| crystal | space group | method | formation energy from the elements [eV/atom] |
|---|---|---|---|
| AlCNb3 | #63 | r2SCAN | -0.5 |
| La3PN5 | P-1 | r2SCAN+rVV10 | -1.4 |
| CsSe4 | #57 | r2SCAN+rVV10 | -0.5 |
| AlCo2Gd2 | #71 | r2SCAN | -0.2 |